DFT results

We ran HISS on the O-site N dopant in low-density a-InGaZnO₄ (4.75 g/cc) (at an O site originally bonded to Ga at 1.83 Å, In at 2.10 Å, In at 2.21 Å) (remark: a learned potential made the glass; not checked against measurements, and a related check on crystals missed; a single hole may be bound too weakly; one site in one model) and found that its U_eff is 1.67 eV.